Computed values

r2SCAN predicts that AgTiVO5 (P21/c) has a density of 4.53 g/cm³, an energy above competing phases of 18 meV/atom and a cohesive energy of 5.69 eV/atom.

r²SCAN+U+rVV10 gives LaVF7 (P-1) a density of 4.39 g/cm³ and an energy above competing phases of 10 meV/atom.

r²SCAN+rVV10 predicts that ScSbS$_3$ (No. 62) has a density of 3.98 g/cm³, an energy above competing phases of 39 meV/atom and a cohesive energy of 4.48 eV/atom.

r2SCAN gives Tl$_4$TiO$_4$ (No. 12) a density of 7.83 g/cm³, an energy above competing phases of 26 meV/atom and a cohesive energy of 4.29 eV/atom.

r2SCAN predicts that SrCuO$_2$ (No. 63) has a density of 5.34 g/cm³, an energy above competing phases of -10 meV/atom and a cohesive energy of 4.78 eV/atom. In experiments on SrCuO2 (Cmcm), the density is 5.32 g/cm³ (single crystal, X-ray density).

r²SCAN+rVV10 gives Zr(CO3)2 (Fdd2) a density of 3.39 g/cm³, an energy above competing phases of 3 meV/atom and a cohesive energy of 6.46 eV/atom.

r2SCAN gives GeMoO$_4$ (No. 4) a density of 6.33 g/cm³, an energy above competing phases of 19 meV/atom, a cohesive energy of 5.42 eV/atom and a states at Fermi level of 0.08 per eV per atom.

r2SCAN predicts that Cr$_{15}$Ga (No. 221) has a density of 6.74 g/cm³, a cohesive energy of 3.46 eV/atom and a states at Fermi level of 0.047 per eV per atom.